compound; space group; system; theory; remark; result
Sc6ZrS8; Fm-3m; -; LDA; -; electronic DOS in a window of about ±0.4 eV centered on the Fermi energy 0.497 states/eV per atom
Mg₂Pd₃Zn; P4/mmm; (110)-oriented surface, thickness t = 6.3 Å; WC; doubtful: it includes the strain energy of another functional's geometry; specific surface energy 1.44 J/m^2
N₃Ti₂Zr₂; C2/m; (110)-oriented surface, thickness t = 9.0 Å; r²SCAN; -; electronic DOS in a window of about ±0.2 eV centered on the Fermi energy 0.516 states/eV per atom
TeY₈; P-62m; -; r²SCAN; -; "a 9.282 Å; c lattice constant 3.867 Å"